Computed values

β-gallium(III) oxide, substitutional manganese on the gallium site, charge -1, spin 5/2, on the Ga site with 6 O at a mean 2.00 Å, about Cs symmetry, nucleus: Ga with 4 O at 1.84 Å, 3.49 Å from the atom with the most spin, mean of 2 alike / DD-PBE0 on HSE06 geometries (remark: the isotropic part lacks core polarization) / ⁶⁹Ga isotropic hyperfine coupling: 3.29 MHz / Ga-69 dipolar hyperfine constant A_dip (A∥ = A_iso + 2A_dip): 0.39 MHz
gas-phase oxidative addition Pt(CH3)2(cod) + CH3CH2I → Pt(C2H5)(CH3)2(cod)I, cod: 1,5-cyclooctadiene / ωB97X-D3(BJ) / Hirshfeld charge of the platinum atom in the product: 0.47 e
Ru_Si in Ti5Si3(0001) (Si/Ti-terminated, site depth 2.6 Å) / rev-vdW-DF2 (remark: run without spin, though it may be magnetic) / Ru z-coordinate relative to the top atoms of the clean slab (positive towards vacuum): -2.47 angstrom / deviation of the ruthenium atom from the regular lattice position: 0.16 angstrom / Ru–Ti nearest-neighbour distance: 2.50 angstrom / Ru–Si nearest-neighbour distance: 2.69 angstrom / q_Bader(Ru): -1.75 e / largest shift in a host atom's position: 0.23 angstrom
Zr–O bond cleavage by F⁻ in the zirconium silicate cluster model Zr(OH)3-OSi(OH)3 in aqueous solution, 3 extra explicit H2O, [etchant] = 1 M, incoming ligand coordinates to the metal first / ωB97M-V/C-PCM//B3LYP-D4 (remark: this method missed its lab check; includes the metal's uptake of water; the metal may hold too few waters; forms with a further bridge, which can be much lower, were left out) / TS1 Gibbs energy minus the sum of the isolated reactant Gibbs energies (Zr-F formation, Zr-O scission, T = 25 °C): -40.3 kJ mol⁻¹
SnF4(001), reaction Sn* + 4 F* + HBr(g) → Sn vacancy + SnF3Br(g) + HF(g) at a top Sn atom (originally bonded to 6 F), surface area of 1.65 nm² per cell / RPBE//r²SCAN+rVV10 (remark: r2SCAN+rVV10 missed its lab check on which materials etch) / overall reaction energy per removed atom: 0.88 eV
reaction Ir(cyclo[CCH2CH2CHCHCH2CH2CH])(MeCp)* → Ir(MeCp)* + cyclo[CCH2CH2CHCHCH2CH2CH]* on Ir(100) / r²SCAN+rVV10//rev-vdW-DF2 (remark: the same calculation in rev-vdW-DF2 missed its lab check; an adsorbate's ring lies on the surface, and has nearly left its metal; a much lower path may exist; no saddle, and the path may rise further) / ΔE_max of the proposed path vs. adsorbed reactant: 1.08 eV
TaC (Fm-3m), Fe migration by the vacancy mechanism, on Ta's site, paired with a vacancy of Ta / RPBE on r²SCAN geometries (remark: the same calculation in r2SCAN missed its lab check) / activation energy of diffusion at a fixed vacancy concentration: 4.20 eV
amorphous In-Ga oxide (In:Ga = 1:5), Ga atom (bonded to 4 O; 3.15 Å from the defect) at an O vacancy (charge +2; the missing O was bonded to 1 In and 2 Ga; nearest metals Ga at 2.1 Å, Ga at 2.3 Å, In at 2.4 Å, Ga at 3.1 Å and Ga at 3.2 Å) / DFT-r2SCAN (remark: not checked against measurements; a learned potential made the glass; includes a lasting rearrangement of the glass; without the cell's charged background, about 0.2 eV higher per unit of positive charge; with the core hole its sign may differ) / Ga 1s XPS binding energy shift (initial-state approximation) referenced to the mean of all Ga sites in the defect-free film: -0.43 eV / initial-state ΔBE(Ga 1s) vs. the same atom without the defect: -0.14 eV
amorphous HfO2 with 6.7 OH per nm², surface Hf atom (bonded to 6 O, and to F of the adsorbate; 3.3 Å below the adsorbate-free surface's top heavy atom) beside intact adsorbed SiMe3F, coverage 0.84 per nm² / r²SCAN ΔSCF on r²SCAN+rVV10 geometries (remark: its lab check passed, but had no case like this; one small patch, and a learned potential made the glass; less sure for a transition metal in a compound) / binding energy offset of the hafnium 4f7/2 photoemission peak from the substrate's own peak: 0.32 eV / initial-state Hf 4f7/2 chemical shift referenced to the substrate signal: 0.22 eV / ΔBE_final(Hf 4f7/2) vs. substrate peak: 0.10 eV
α-cristobalite SiO2(101) surface with 4.9 single silanol groups per nm², band of the O-H stretch of hydrogen-bonded OH bonded to Si (the higher in wavenumber of 2 such; one mode per cell) at the reacting site after the step Mg-O-H* + Hf(NMe2)4 → Mg-O-Hf(NMe2)3* + HNMe2 (earlier: MgCp2 binds at O-H and loses Cp as CpH, then H2O replaces the grafted group's Cp with OH, releasing CpH), in-plane cell area of 1.6 nm² / DFT-PBEsol (remark: not checked against measurements; the product may have lower forms) / integrated IR absorption intensity per cell, polarised along the surface normal: 21 km/mol
GaN (gallium nitride), substitutional molybdenum on the gallium site, charge +2, spin 1/2, about Cs symmetry, nucleus: Mo with 4 N at 1.90 to 1.93 Å, part of the defect and with the most spin / DD-PBE0 on HSE06 geometries (remark: not checked against measurements) / ⁹⁵Mo nuclear quadrupole coupling constant: -6.00 MHz
the aqueous cleavage of the Sn-O bond of Sn(OH)3-OSn(OH)3 (a cluster model of SnO2) by F⁻, 3 further explicit waters, etchant at 1 mol/L, a path on which the metal first binds the new group / r²SCAN-D4/SMD//B3LYP-D4 (remark: this method missed its lab check; the change with temperature is unreliable; the metal has fewer neighbors than in many solids, so may react far more easily than its film; the metal may hold too few waters; ωB97M-V's barriers on metals are below measured ones; forms with a further bridge, which can be much lower, were left out) / log10 of the Eyring rate constant per bond (s⁻¹) at 80 °C and 1 M etchant: 5.5
amorphous In-Ga-Zn-O (In:Ga:Zn = 3:2:1), In atom (bonded to 6 O; 3.40 Å from the defect) (the higher in coupling of 2 such) at an O vacancy holding one H (charge +1; as H on metal; the missing O was bonded to 2 In and 1 Ga; nearest metals In at 1.9 Å, In at 2.1 Å, Ga at 2.7 Å, Ga at 3.1 Å and Ga at 3.4 Å) / HSE06 on r²SCAN geometries (remark: such values missed their lab check, which had only other elements; a learned potential made the glass) / QCC C_Q for In-115: -217 MHz
the gas-phase protolysis Mo(OH)2F4 + H2O → Mo(OH)3F3 + HF / transition-state theory with Eckart tunneling on ωB97M-V//ωB97X-D3(BJ) (remark: this method missed its lab check on rates) / log10 of the high-pressure-limit rate constant (cm³ molecule⁻¹ s⁻¹) at 100 °C: -21.1 / log10 of the high-pressure-limit rate constant (cm³ molecule⁻¹ s⁻¹) at 200 °C: -19.7 / log10 of the high-pressure-limit rate constant (cm³ molecule⁻¹ s⁻¹) at 300 °C: -18.7 / log10 of the high-pressure-limit rate constant (cm³ molecule⁻¹ s⁻¹) at 400 °C: -18.0
a free-standing (-111) film of 6 cation layers cut from monoclinic (P21/c) ZrO2, with 2 H2O taken up on each face, doped with 1 Si for Zr per 44 Å² cell, dopants in the middle layers / r²SCAN+rVV10 (remark: not checked against measurements) / silicon doping energy ΔE for film + SiO2 (α-cristobalite) → doped film + ZrO2 (monoclinic): 2.063 eV per Si
Ti (titanium) (P63/mmc), unsupported (0001) film with a thickness of 0.46 nm, made, 2-atomic-layer-thick film / DFT-r2SCAN (remark: this method missed its lab check on elements' work functions; magnetic here, unlike the bulk, perhaps spuriously) / electron work function: 4.01 eV
In2O3(111) (bixbyite, hydroxylated, bridging OH: 3.4 nm⁻²), C atom (in C2H6InO3; bonded to 3 H and In) of the adsorbed product of the step O-InMe2* + O3 → O-InMe(CH2-OOOH)* (earlier: InMe3 binds at O-H and loses Me as CH4), surface coverage 0.56 nm⁻² / r²SCAN+rVV10 (remark: the product may have lower forms) / d(C–H): 1.09 angstrom / d(C–In): 2.16 angstrom / height above the topmost non-hydrogen atom of the adsorbate-free surface: 2.7 angstrom
one Se atom on free-standing graphene with a trivacancy, at the penetration transition state / HSE06-D3(BJ) on r²SCAN+rVV10 geometries (remark: bonds of the sheet break open) / total spin moment M_s: 2 μ_B
amorphous La2Si2O7, reaction Si-O + HBr → Si-Br + H-O of one molecule with one Si-O bond, at the bond with the lowest transition state found / r²SCAN on r²SCAN+rVV10 geometries (remark: barely checked against measurements; a learned potential made the glass; probably about 0.2 eV too low, to judge by coupled cluster on molecules; the search is unsure in glasses with a metal; the molecule may have easier ways to react; counts from a state in which the molecule or bond has already parted; the molecule is no longer intact at the start) / E_TS − E(lowest state of the molecule beside the bond): 0.45 eV
HfZrO4 (HZO) (Pc), substitutional titanium on the hafnium site next to substitutional yttrium on the zirconium site, polar orthorhombic phase, Hf and Zr in alternate (001) planes, charge 0, spin 1/2, about C1 symmetry, nucleus: O with 1 Ti at 2.03 Å, 1 Hf at 2.11 Å, 1 O at 2.23 Å and 1 Y at 2.38 Å, with the most spin / r²SCAN on HSE06 geometries (remark: a lower, rearranged state exists; in a test radical the isotropic part was over 25% off the all-electron value) / isotropic hyperfine interaction with the oxygen-17 nucleus: -82.0 MHz / ¹⁷O anisotropic HFCC A_aniso (A∥ = A_iso + 2A_aniso): -73.9 MHz
bare Co(0001), reaction AlCl3 → AlCl2* + Cl* (dissociative adsorption), 0.84 nm² cell / rev-vdW-DF2//r²SCAN+rVV10 (remark: not checked against measurements; other bonds change too) / E_rxn (product vs. separated reactants): -2.19 eV
ZrB2 (zirconium diboride) (P6/mmm), oxygen at an interstitial site, O at its most stable position, relative to O2 gas / RPBE on rescaled r²SCAN geometries (remark: not checked against measurements) / heat of solution without zero-point correction: 1.78 eV / impurity solution energy after r2SCAN zero-point correction: 1.86 eV
otherwise clean Si(111)-2×2 with adatoms, band of the Ge-H stretch of GeH bonded to three Si (one mode per cell) at the reacting site before the step H* + H* → H2(g) (at an adatom and the nearest rest atom (Si-H and Ge-H)), 1.5 nm² cell / r²SCAN+rVV10 (remark: not checked against measurements) / integrated IR absorption intensity per cell, polarised along the surface normal: 12 km/mol
O vacancy close to the Si(001)/Al2O3 interface, 0.5 Å into amorphous Al2O3 from interface 2, the lower Si(001) face against Al2O3, site bonded to 1 Al + 1 Si / DFT-HSE06 (remark: one site in one model) / M_tot (spin) for charge state +1: 1 μ_B / shortest Si–Al separation across the vacancy, charge state +1: 4.53 angstrom / Hirshfeld spin on the main spin-bearing atom, Si, q = +1: 0.57 μ_B